Computed values

crystal	symmetry	functional	remark	alloy formation enthalpy from the Cm parent compounds Mg2Cd3In3 and Zn2Cd3In3 [meV atom⁻¹]
MgZn3Cd6In6	P1	PET-OMat-S (machine-learned potential)	doubtful: the cell and its end members may not have kept one structure	1.956